Computed values

Calculations on Na3Cu(AsO4)(CO3) in P2_1/m, no. 11 with r2SCAN+U yield a Cu 3d electron count per atom (filled states) of 9.2, a copper 3d band centre (filled states only, valence band top at zero) of -3.05 eV, a C 2p electron count per atom (filled states) of 1.4, a carbon 2p band centre (filled states only, valence band top at zero) of -5.93 eV, an As 4s electron count per atom (filled states) of 0.5 and an arsenic 4s band centre (filled states only, valence band top at zero) of -8.51 eV.
With r2SCAN, we obtain for BaLa2Mn6Si6 in I4/mmm a Ba 5p electron count per atom (filled states) of 6.0, a centroid of the occupied Ba 5p PDOS (E_F = 0) of -13.27 eV, a La 5d electron count per atom (filled states) of 2.3, a centroid of the occupied La 5d PDOS (E_F = 0) of -2.92 eV, a La 4f electron count per atom (filled states) of 0.2 and a centroid of the occupied La 4f PDOS (E_F = 0) of -2.00 eV.